RPBE//rev-vdW-DF2 gives the reaction Ru(cymene)(chd)* → Ru(cymene)* + chd* on Ru(10-15) precovered with 11.8 H per nm² (1.69 nm² cell, chd: 1,3-cyclohexadiene, cymene: p-cymene) (remark: the barrier may be far too high, as the path may not begin at the reactant's lowest pose) a transition-state energy relative to the gas-phase reactant of 0.66 eV and a transition-state destabilisation relative to the clean surface, both energies referenced to the gas (positive = less stable) of 2.48 eV.